r2SCAN gives Cl_i at the 90° Shockley partial in elemental silicon [Fd3̄m] (Burgers vector 1/6⟨112⟩, line along ⟨110⟩, glide plane (111), core structure: glide set, with the double-period reconstruction, one defect per 15.4 Å of line) (remark: this method missed its lab check) a binding energy to the dislocation (positive if they attract, Fermi level 0.07 eV above the valence band) of 1.77 eV and a binding energy to the dislocation (positive if they attract, Fermi level 0.59 eV above the valence band) of 1.77 eV.